Computed values

cubic vanadium nitride / r2SCAN / mean αL (1000 K) 6.9 10⁻⁶/K / mean αL (1300 K) 7.0 10⁻⁶/K
Sr3MgGeN4 (Pnna) / r2SCAN / mean αL (100 K) 5.5 10⁻⁶/K / mean αL (200 K) 8.8 10⁻⁶/K / mean αL (300 K) 10.4 10⁻⁶/K / mean αL (400 K) 11.1 10⁻⁶/K / mean αL (500 K) 11.5 10⁻⁶/K / mean αL (700 K) 11.9 10⁻⁶/K
LaMn4Al8 (I4/mmm) / r2SCAN / mean αL (100 K) 7.7 10⁻⁶/K / mean αL (200 K) 13.2 10⁻⁶/K / mean αL (300 K) 14.9 10⁻⁶/K / mean αL (400 K) 15.7 10⁻⁶/K / mean αL (500 K) 16.1 10⁻⁶/K / mean αL (700 K) 16.7 10⁻⁶/K
Zr₇Sr₂O₁₆ (No. 148) / r2SCAN / mean αL (100 K) 3.2 10⁻⁶/K / mean αL (200 K) 6.0 10⁻⁶/K / mean αL (300 K) 7.4 10⁻⁶/K / mean αL (400 K) 8.1 10⁻⁶/K / mean αL (500 K) 8.5 10⁻⁶/K / mean αL (700 K) 8.9 10⁻⁶/K